We ran the RPA on the rivals' mixture (on r2SCAN's orbitals) on MgZn3O4 (R3m) and found that its ΔE_RPA relative to the competing phase mixture is 40 meV/atom.

We ran r2SCAN with the RPA's correction on the V-Rh compound VRh3 (Pm-3m, cubic) and found that its average E_f of a set of vacancies after RPA correction is 2.73 eV.

When the (110) surface of Ba2Ga (Pnma) is calculated with r2SCAN+rVV10, the vacuum work function is 2.35 eV.

When FeNiSi2 (P21) is calculated with DFT (r2SCAN), the ρ_calc is 6.59 g/cm^3, the signed distance to the hull of all other phases (positive above) is -4 meV/atom, the E_coh is 5.05 eV per atom and the DOS at E_F is 0.10 per eV per atom.

We ran DFT (r2SCAN) on the Cu2 Hf6 Li2 Os5 Sb6 (001) surface (C2, monoclinic) and found that its E_surf is 1.59 J/m^2.

When a neutral vacant O site in ordered Ga0.5Al0.5O (R-3m, rhombohedral) is calculated with DFT (r2SCAN), the change in total supercell magnetisation on introducing a vacancy is 0.00 μB.

When the (10-17) facet of lithium neodymium sulfide (LiNdS2) (R-3m, rhombohedral) is calculated with r2SCAN+rVV10, the E_surf is 0.58 J/m^2.

We ran DFT (r2SCAN) on the (0001) facet of vanadium manganese cobalt silicide (V4Mn2CoSi) (R-3m, rhombohedral) and found that its E_surf is 2.52 J/m^2.